First-principles data

With DD-r2SCAN, we obtain for Al on Si's site next to Au on Si's site in diamond cubic Si (space group Fd-3m) (net spin 2 μB at charge 0 and 1 μB at charge -1) (remark: the spin is unsure; such barriers missed their lab check, and real ones can be far lower) an E_b (Marcus), electron capture, q = 0 of 0.36 eV and a hole capture barrier from Marcus theory (initial charge state -1) of 0.38 eV. With DD-r2SCAN, we obtain for Re_Hf in monoclinic HfO2 (space group P21/c) (net spin 1 μB at charge +2 and 2 μB at charge +1) (remark: the host also self-traps holes; such barriers missed their lab check, and real ones can be far lower) a hole capture barrier from Marcus theory (initial charge state +1) of 0.30 eV.